Calculated properties

interstitial H near the interface of SiO2 on Si0.75Ge0.25(110) strained to Si, 1.3 Å into the amorphous SiO2 from interface 1, bonded to 1 O at charge +1, bonded to 1 Si at charge -1
functional: HSE06
remark: one site in one model; a metastable level; its rebonding leaves an atom further out short of a bond; this method missed its lab check; includes rebonding
mass-weighted distortion ΔQ (+1/0): 7.4 amu^½ Å

gaseous Mg(EtCp)(NH2), name: amido(ethylcyclopentadienyl)magnesium
functional: binary-encounter-Bethe (BEB) theory on G0W0 levels//ωB97X-D3(BJ)
remark: not checked against measurements
total ionization cross section at an incident electron energy of 10 eV: 0.806 Å²
total ionization cross section at an incident electron energy of 12 eV: 1.95 Å²
total ionization cross section at an incident electron energy of 15 eV: 4.57 Å²
total ionization cross section at an incident electron energy of 20 eV: 9.73 Å²
total ionization cross section at an incident electron energy of 30 eV: 17.0 Å²
total ionization cross section at an incident electron energy of 50 eV: 22.6 Å²

Pt (Fm-3m, No. 225), stretched along [100], otherwise unconstrained
functional: r2SCAN
remark: a lower, probably false magnetic state was set aside; sensitive to the electronic smearing
true stress in tension at 1% strain: 1.26 GPa
true stress in tension at 2.5% strain: 3.36 GPa
true stress in tension at 5% strain: 6.96 GPa

bulk GaF3 (R-3c), etch reaction GaF3(s) + 2 NH3(g) → GaF(NH2)2(g) + 2 HF(g)
functional: rev-vdW-DF2//r²SCAN+rVV10
remark: only r2SCAN+rVV10 has a lab check's verdict
overall ΔE per removed atom: 2.90 eV

Si dangling bond with one O and two C back-bonds close to the interface between a SiO2 overlayer and 3C-SiC(001), 0.8 Å into the 3C-SiC from interface 2, total charge 0, reaction: Si• + H2 → Si-H + H
functional: HISS
remark: one path at one site in one model; the same calculation in HSE06 missed its lab check
forward barrier height: 1.22 eV
energy of the transition state relative to the final state: 0.18 eV
reaction energy ΔE_r (E_FS − E_IS): 1.04 eV

fluorite CoSi2 Σ9 (221)[1-10] symmetric tilt grain boundary with Mn replacing Si, 0.79 at/nm² of solute
functional: PBEsol
remark: the functionals differ on the solute's moment
magnetic moment of the Mn solute: 0.96 μ_B

otherwise clean InAs(001)-β2(2×4) surface, reaction CH3* → CH3(g) (desorption of a radical) at a surface In atom at the trench's edge, one As neighbor left uncapped, A_cell = 2.96 nm²
functional: rev-vdW-DF2//r²SCAN+rVV10
remark: not checked against measurements
desorption energy, ΔE_des: 1.29 eV

gaseous GaCl3(AsH3), name: (arsine)trichlorogallium
functional: binary-encounter-Bethe (BEB) theory on G0W0 levels//ωB97X-D3(BJ)
remark: this method missed its lab check
peak value of the total electron ionisation cross-section Q_ion: 17.9 Å²

AlCTa2 (P63/mmc, No. 194), Hf diffusion by exchange with a vacancy, begun from Hf on an Al site and an Al vacancy, lowest pair configuration with Hf relocated to an Ta site
functional: RPBE on r²SCAN geometries
remark: the same calculation in r2SCAN missed its lab check; diffusion in real samples may be far faster
E_a for diffusion, equilibrium c_v, vs. bulk Al: 3.83 eV

bare Co(0001) slab, surface Co atom (bonded to 9 Co, and to 2 C of the adsorbate; 0.1 Å above the adsorbate-free surface's top heavy atom) beside intact adsorbed CoCp2, θ = 1.19 nm⁻²
functional: r²SCAN+rVV10
remark: partly dissociated, with a bond stretched by over 18%; at best metastable, as a reacted form is lower
minimum Co–Co bond length: 2.45 Å
maximum Co–Co bond length: 2.52 Å
smallest r(Co–C) to the adsorbed species: 2.33 Å
distance from Co to its farthest bonded C neighbour in the adsorbate: 2.40 Å

CH3CH2OH(a) → CH3CHOH(a) + H(a) on Ir(111) precovered with 1.9 hexafluoroacetylacetonato ligands/nm², 1.61 nm² cell, hfac: hexafluoroacetylacetonate
functional: optB88-vdW//rev-vdW-DF2
remark: the same calculation in rev-vdW-DF2 missed its lab check on clean surfaces' barriers; the barrier may be too high, as the path starts above the reactants' lowest state
activation energy from the adsorbed reactant: 1.10 eV
reverse reaction barrier with respect to separately adsorbed products: 0.90 eV

reaction Ru(cymene)(tmm)* → Ru(cyclo[C(C(CH3)2)CHCHC(CH3)CHCH])(tmm)* + H* on Ru(0001) precovered with 5.0 O per nm², 1.59 nm² cell, cymene: p-cymene, tmm: trimethylenemethane
functional: harmonic transition-state theory on optB88-vdW//rev-vdW-DF2
remark: the same calculation in rev-vdW-DF2 missed its lab check on clean surfaces' barriers; may be too fast, as any rise to the separated fragments isn't counted
log10 of the forward rate constant in s⁻¹ at 200 °C: 6.5
log10 of the forward rate constant in s⁻¹ at 300 °C: 7.7
log10 of the forward rate constant in s⁻¹ at 400 °C: 8.6

atomic C adsorbed on Si-terminated tetragonal WSi2(112) precovered with 4.8 Cl per nm², 1.24 nm² cell
functional: RPBE//rev-vdW-DF2
remark: the same calculation in rev-vdW-DF2 missed its lab check on clean surfaces
energy of formation from CH4(g) and H2(g): 2.73 eV

amorphous indium gallium zinc oxide with an atomic ratio of In:Ga:Zn = 3:1:2, O atom (bonded to 1 In, 1 Ga and 2 Zn; 2.86 Å from the defect) at interstitial H (charge -1; as a hydroxyl; nearest metals Ga at 2.3 Å, Zn at 2.6 Å, In at 2.7 Å, Ga at 2.8 Å and In at 2.8 Å)
functional: LAK on r²SCAN geometries
remark: such values missed their lab check; a learned potential made the glass; it may ionize in a larger cell; metals trap two of the electrons, and in HSE06 such forms are almost never as stable as charge +1
NQCC C_Q for ¹⁷O: 1.84 MHz

amorphous In-Ga-Zn oxide (In:Ga:Zn = 1:1:2), O atom (neighbours Ga at 1.85 Å (which has 4 O), Zn at 1.99 Å (3 O), Zn at 2.07 Å (3 O), Zn at 2.10 Å (4 O); 2.45 Å from the defect) at an O vacancy (charge 0; the missing O was bonded to 1 Ga and 3 Zn; nearest metals Ga at 1.4 Å, Zn at 1.7 Å, Zn at 1.7 Å, Zn at 2.3 Å and Zn at 3.3 Å)
functional: LAK ΔSCF on r²SCAN geometries
remark: not checked against measurements; a learned potential made the glass
O 1s chemical shift in binding energy, referenced to the average of all O sites in the defect-free film: 0.14 eV

amorphous HfO2 on amorphous InGa3Zn2O8, O atom (bonded to 3 Hf at 2.08 to 2.21 Å; 2.4 Å from the defect's centre; 1.6 Å into the amorphous HfO2 from the interface) at an O vacancy (charge 0; 1.1 Å into the amorphous HfO2 from the interface) in a stack
functional: r²SCAN ΔSCF on HSE06 geometries
remark: atoms' shifts narrowly missed their lab check; one small model of the interface
O 1s binding energy shift relative to the average inside the defect-free amorphous HfO2: 0.03 eV

aqueous W-O scission with HF2⁻ as the etching species (WO2(OH)-OWO2OH cluster for WO3), 6 additional explicit H₂O, etchant at 1 mol L⁻¹, path starting with binding of the new group at the metal center
functional: LC-ωPBE-D3(BJ)/SMD//B3LYP-D4
remark: this method missed its lab check; includes the metal's uptake of water; the metal may hold too few waters; forms with a further bridge, which can be much lower, were left out
relative free energy of the product complex (PC) at 25 °C, with the sum of the isolated reactants set to zero: -84.2 kJ/mol

Cl on the Ni sublattice at the coincidence-matched interface of Si-terminated NiSi2(111) and N-terminated TiN(111), Ni replaced by a solute atom 1.7 Å from the interface, coverage one solute per 0.88 nm², 7 and 12 surface cells matched, relative rotation 10.9°, TiN strained -2.8% and -2.8%
functional: r2SCAN
remark: not checked against measurements; an idealized interface, with no sites tried inside the TiN
solute binding energy relative to a substitutional site in bulk NiSi2, negative if bound: -3.35 eV

gas-phase abstraction Ru(C2H5)Cp(CO)2 + F → Ru(C2H4)Cp(CO)2 + HF
functional: ωB97X-D3(BJ)
Hirshfeld charge q(Ru) in the first product: 0.32 e
interatomic distance R(F-H) of the newly created bond in the second product: 0.93 Å
MBO of the newly formed F–H bond in product 2: 0.97
Hirshfeld charge of the fluorine atom in the second product: -0.22 e

wurtzite BeO (P63mc), B on Be's site next to interstitial H, in its lowest form at each charge
functional: HSE06
remark: not checked against measurements
change in charged-state formation energy at E_F = VBM, q = -2, hydrostatic ΔV/V = -1.5%: 338 meV
change in charged-state formation energy at E_F = VBM, q = -2, hydrostatic ΔV/V = +1.5%: -336 meV
change in defect formation energy at -2% biaxial strain in the (001) plane for charge state -2, with the Fermi level at the VBM: 758 meV
change in defect formation energy at +2% biaxial strain in the (001) plane for charge state -2, with the Fermi level at the VBM: -1082 meV
E_form(ε = -1%) − E_form(ε = 0), uniaxial σ ∥ [100], q = -2, E_F = E_V, lowest-energy orientation: 102 meV
E_form(ε = +1%) − E_form(ε = 0), uniaxial σ ∥ [100], q = -2, E_F = E_V, lowest-energy orientation: -252 meV

am-Ta2O5 with a surface OH concentration of 4.7 per nm², Ta atom (in Cl3Ta; bonded to 3 Cl, and to 3 O of the surface) of the adsorbed product of the step O-H* + O-TaCl4* → (O)2TaCl3* + HCl (earlier: TaCl5 binds at O-H and loses Cl as HCl), θ = 0.79 nm⁻²
functional: r²SCAN ΔSCF on r²SCAN+rVV10 geometries
remark: not checked against measurements; one small patch, and a learned potential made the glass; the surface is metastable, as it has a lower form; the product may have lower forms; less sure for a transition metal in a compound
Ta 4f7/2 XPS peak shift in binding energy, referenced to Ta with 5 bonded Cl neighbours in TaCl5 vapour: -3.20 eV
initial-state contribution to the Ta 4f7/2 core-level shift relative to Ta bonded to 5 Cl in gas-phase TaCl5: -2.09 eV
core-hole screening part of the Ta 4f7/2 CLS relative to Ta coordinated to 5 Cl in an isolated TaCl5 molecule: -1.11 eV

Si, complex formed by Fe at an interstitial site and substitutional Ge, M_tot = 3 μ_B at q = +1, M_tot = 2 μ_B at q = 0
functional: HSE06
remark: the pair isn't bound at some charges; such values missed their lab check
luminescence band width at 0 K for capture of an electron by the defect with charge +1: 0.12 eV
FWHM at 0 K of the luminescence from hole capture by a centre of charge 0: 0.13 eV

amorphous oxide of Ga and Zn in the atomic ratio 2:1, O atom (neighbours Ga at 1.83 Å (which has 4 O), Ga at 1.88 Å (4 O), Zn at 2.06 Å (4 O); 2.06 Å from the defect) at an O vacancy (charge +2; the missing O was bonded to 3 Ga; nearest metals Ga at 2.1 Å, Ga at 2.1 Å, Ga at 2.6 Å, Ga at 2.8 Å and Zn at 2.9 Å), broadening width 1 eV, energies corrected to reproduce the experimental peak in ZnO
functional: r²SCAN with half a core hole
remark: not checked against measurements; a learned potential made the glass
O K-edge peak absorption cross section (single peak): 1.14 Mb

bare β-Ga2O3(010), C atom (in C4F5; bonded to 2 F and C, and to Ga of the surface) of reacted hexafluorobutadiene (split into F (on Ga) and C4F5 (on Ga and O)), coverage 0.73 per nm²
functional: PBEsol ΔSCF on r²SCAN+rVV10 geometries
remark: not checked against measurements; the surface is metastable, as it has a lower form; other products may be lower
C 1s XPS chemical shift referenced to the C atom bonded to C and 2 F in the free C4F6 molecule: -2.05 eV